Calculated properties

r2SCAN-D4//ωB97X-D3(BJ) run on the gas-phase ligand exchange HfH2(CH3O)2 + AlH3 → HfH3(CH3O) + AlH2(CH3O) (remark: not checked against measurements; the saddle lies below the separated products) finished: activation enthalpy at 298 K relative to the separated reactants on the singlet surface = -69.0 kJ mol⁻¹
PW6B95-D3(BJ)//ωB97X-D3(BJ) run on oxidative addition MoCl4(g) + H2S(g) → MoH(SH)Cl4(g) (remark: the same calculation in ωB97M-V missed its lab check on activation energies) finished: activation enthalpy ΔH‡ at 298 K for the triplet pathway from isolated reactants = 219.3 kJ mol⁻¹
PW6B95-D3(BJ)//ωB97X-D3(BJ) run on gas-phase abstraction Sn(N(CH3)2)4 + CH3 → Sn(CH3NCH2)(N(CH3)2)3 + CH4 (remark: the same calculation in ωB97M-V missed its lab check on activation energies) finished: doublet TS enthalpy relative to isolated reactants (T = 298 K) = 17.3 kJ mol⁻¹
PW6B95-D3(BJ)//ωB97X-D3(BJ) run on gas-phase ligand exchange Ti(N(CH3)2)3Cp + AlCl3 → Ti(N(CH3)2)3Cl + AlCpCl2 (remark: not checked against measurements; a lower saddle may exist; a far lower saddle may exist) finished: activation enthalpy at 298 K relative to the separated reactants on the singlet surface = -3.1 kJ mol⁻¹
r2SCAN-D4//ωB97X-D3(BJ) run on gas-phase reaction between SiCl(CH3)3 and SiF2 yielding the insertion product CH3Si(CH3)2SiClF2 (remark: the same calculation in ωB97M-V missed its lab check on activation energies) finished: activation enthalpy at 298 K relative to the separated reactants on the singlet surface = 43.3 kJ mol⁻¹
PBE0-D3(BJ)//ωB97X-D3(BJ) run on gas-phase protolytic ligand exchange between ReF6 and (CH3)3CNH2 forming Re((CH3)3CNH)F5 and HF (remark: the same calculation in ωB97M-V missed its lab check on activation energies; strong spin-orbit coupling is left out) finished: doublet TS enthalpy relative to isolated reactants (T = 298 K) = 40.8 kJ mol⁻¹
ωB97M-V//ωB97X-D3(BJ) run on the gas-phase ligand exchange Sn(CH3)3Cl + Al(CH3)3 → Sn(CH3)4 + Al(CH3)2Cl (remark: not checked against measurements) finished: activation enthalpy at 298 K relative to the separated reactants on the singlet surface = 9.9 kJ mol⁻¹
CCSD(T)//ωB97X-D3(BJ) run on homogeneous gas-phase protolytic reaction between MoO2BrI and HI producing MoO2I2 and HBr (remark: the same calculation in ωB97M-V missed its lab check on activation energies; its basis overbinds saddles with such heavy atoms, so the barrier is probably too low) finished: activation enthalpy at 298 K relative to the separated reactants on the singlet surface = 47.9 kJ mol⁻¹